At the DFT (r2SCAN) level, Y$_2$V$_2$Si$_2$C (space group C2/m, monoclinic) shows an elastic constant (C44) of 109 GPa, an elastic constant (C55) of 77.1 GPa, an elastic constant (C66) of 76.9 GPa, an elastic constant (C15) of 20.7 GPa, an elastic constant (C25) of -2.3 GPa and an elastic constant (C35) of -3.6 GPa. At the DFT (r2SCAN) level, MnCr$_2$Se$_3$S (space group Cm, monoclinic) shows an elastic constant (C46) of -9.2 GPa. According to DFT (r2SCAN), Y$_2$Zn$_2$Sn (space group Cmmm, orthorhombic) has an elastic constant (C44) of 39.8 GPa, an elastic constant (C55) of 44.1 GPa and an elastic constant (C66) of 47.3 GPa. At the DFT (r2SCAN) level, VAl$_{10}$ (space group Fd$\bar{3}$m, cubic) shows an elastic constant (C11) of 139 GPa, an elastic constant (C12) of 74.6 GPa and an elastic constant (C44) of 71.8 GPa. According to r²SCAN+rVV10, C$_8$H$_{16}$CuN$_8$Pt (space group P$\bar{1}$, triclinic) has an elastic constant (C11) of 26.1 GPa, an elastic constant (C12) of 9.5 GPa, an elastic constant (C13) of 12.0 GPa, an elastic constant (C22) of 15.8 GPa, an elastic constant (C23) of 10.1 GPa and an elastic constant (C33) of 25.4 GPa. According to DFT (r2SCAN), Ba$_2$ZnGe$_2$O$_7$ (space group P$\bar{4}$2$_1$m, tetragonal) has an elastic constant (C11) of 131 GPa, an elastic constant (C12) of 66.6 GPa, an elastic constant (C13) of 57.8 GPa, an elastic constant (C33) of 127 GPa, an elastic constant (C44) of 35.2 GPa and an elastic constant (C66) of 41.7 GPa. According to DFT (r2SCAN), Hf$_3$CuAl$_3$Si$_2$ (space group P$\bar{6}$2m, hexagonal) has an elastic constant (C11) of 236 GPa, an elastic constant (C12) of 102 GPa, an elastic constant (C13) of 95.4 GPa, an elastic constant (C33) of 230 GPa and an elastic constant (C44) of 114 GPa. At the r²SCAN+U level, FeV(P2O7)2 (space group P1) shows an elastic constant (C45) of 19.2 GPa, an elastic constant (C46) of -1.4 GPa and an elastic constant (C56) of -0.9 GPa.